DFT results

| crystal | symmetry | case | method | remark | result |
|---|---|---|---|---|---|
| intermetallic Ti2Sn | No. 189 | - | r²SCANh | - | density 6.25 g/cm³; energy above competing phases 106 meV/atom |
| europium manganese oxide (EuMn2O5) | No. 55 | - | DFT (r2SCAN) | - | formation energy -2.50 eV/atom |
| pyrochlore Y2Ti2O7 | - | - | an optimally tuned hybrid with spin-orbit coupling | - | calculated band gap 4.85 eV |
| Ag2HgSiSe4 | No. 82 | - | TASK | - | calculated excess of the least direct gap over the band gap in TASK 0.14 eV |
| monoclinic Tm2(CN2)3 | - | - | r²SCAN+rVV10 | 4f moments left out | magnetic moment 0.00 μB/atom |
| tantalum vanadium oxide (TaVO4) | No. 109 | - | DFT (r2SCAN) | - | mean surface energy of the equilibrium shape 1.18 J/m²; flatness of the equilibrium shape 1 |
| copper zinc tin selenide (Cu2ZnSnSe4) | No. 121 | (001)-oriented surface | RPBE | relaxed again to a volume 9% larger than its try's | adsorption energy of OH by RPBE 1.52 eV; adsorption energy of OOH by RPBE 4.50 eV; adsorption energy of OH less that of OOH by RPBE -2.974 eV |
| intermetallic Hf2CuGa3 | No. 8 | - | r²SCAN+rVV10 | 28% if the elements aren't told apart | share of the equilibrium shape on its main form of face 16.2 % |